First-principles data

WMoGe2Si2 (Cm) by optB88-vdW → density of states within about 0.2 eV of the Fermi energy 0.142 states/eV per atom
SrRhCoP2 (I-4m2) by MS-PBEl → E_f -0.81 eV atom⁻¹
AlB5P5As (Pm), uniaxially strained by +2% along [010] by GGA-PBEsol → volume 13.3 Å³ per atom
Au3Ga2 (P-3m1) by r2SCAN meta-GGA (remark: without LO-TO splitting) → maximum zone-center phonon frequency (no LO-TO splitting) 175 cm⁻¹
YScAu2Ge2 (P3m1) by DFT-LDA → E_f -0.90 eV atom⁻¹
Ca3Fe2PbO9 (P-3m1), constrained to the Ba3Fe2PbO9 lattice by mBEEF → total magnetic moment per atom 0.53 μB per atom
SrAuSi3 (I4mm) by HSE06 hybrid DFT → density of states within about 0.2 eV of the Fermi energy 0.188 states/eV per atom
Hf2CuNi3Al2 (P-4m2) by HSE06 hybrid DFT → volume 14.1 Å³ per atom
BaLaNi2As2 (P-3m1) by GGA-PBEsol → electron-phonon resistivity at 300 K 24.0 μΩ cm
Ag4SSe (P4mm) by BLYP (remark: doubtful: it relaxed to a cell whose proportions differ from the given one's by over 8%) → stiffness matrix element C44 -0.18 GPa
Cu2GaAlS2Se2 (C2) by HSE06 hybrid DFT → volume 20.4 Å³ per atom
Rb3AuBr2 (Immm) by TPSS (remark: doubtful: it includes the strain energy of another functional's geometry) → E_f -1.27 eV atom⁻¹